- TiNbO4 [I-4m2, no. 119], [100], [001] shear strain component = +2.25%: DFT (PBEsol) magnetic moment 0.1 Bohr magnetons per atom
- La3Rh2ZnGa2 [Amm2]: HSE12s mean density of states in a window of roughly ±0.4 eV centred on EF 0.605 states/eV per atom